Computed values

[HSE06] Al2Te3 (Cc): computed band gap = 2.16 eV; vs measured: Al2Te3 (phase not stated): band gap 2.5 eV
[HSE06] cubic Mg₃P₂ (Ia-3, no. 206): computed band gap = 2.23 eV; vs measured: band gap 1.6 eV (approximate value)
[HSE06] tetragonal AgCuCdSiTe₄ (I-4, no. 82): computed band gap = 1.49 eV
[HSE06] monoclinic Sm₂Ta₂O₇Cl₂ (C2/m, no. 12) (remark: 4f levels left out): computed band gap = 4.67 eV